Calculated properties

* MgCd2O3 (Cc, #9), (010) surface plane, 5.2 Å thick layer: hybrid DFT (HSE06) calculated bandgap 2.71 eV
* CaLaPt4In2 (P-6m2, #187), (11-20) surface plane, 4.6 Å thick layer: DFT (r2SCAN) surface formation energy 1.02 J m-2
* ordered Mg0.2Cd0.8O (I4/mmm, #139): HISS calculated smallest valence-to-conduction band gap at the same k-point 3.273 eV
* Sc2Rh5P2 (P4/mmm, #123), Sc_P^{×} center, 36-atom supercell: rVV10 electronic DOS in a window of about ±0.4 eV centered on the Fermi energy 0.538 states/eV per atom
* Mg2AgInS4 (Cm, #8): hybrid DFT (HSE06) lattice parameter a 14.81 Å, length of lattice vector b 4.070 Å, unit-cell edge length c 7.090 Å, mass density 3.499 g/cm³, ⟨d_NN⟩ 2.448 Å, β angle of the conventional unit cell 117.5 °
* MoCoGa (F-43m, #216), Ni_Co center, 1 of 8 replaced: DFT (PBEsol) calculated occupied-unoccupied gap 0.000 eV
* cubic WO3, Ga_W center, 1 of 8 replaced: DFT (LDA) (remark: doubtful) net spin magnetization integrated over the cell 0.015 Bohr magnetons, highest spin magnetic moment among all atomic sites 0.001 Bohr magnetons
* Rb2AuCuTe2, (100) surface slab, thickness: approx. 8 Å, indexing: ordered cell: DFT (PBEsol) electron affinity χ 2.22 eV
* In2AlTe4 (I-42m), Bi substituting for In, 1 in 8: DFT (r2SCAN) (remark: doubtful: it relaxed to a cell whose proportions differ from the given one's by over 8%) ΔE_sub 0.88 eV
* Mg2ScTiRh2Pt2 (P-42m, #111): PET-OMAD-S (machine-learned potential) atomic volume 15.2 Å^3/atom
* CsKAgSb (P21/m, #11), Ag_K^{×} center, 32-atom cell, chemical potentials of the pure elements: r²SCAN+rVV10 E_f 1.63 eV
* NbVC (C2/m), (010) surface, 4.5 Å film: DFT (r2SCAN) work function 3.52 eV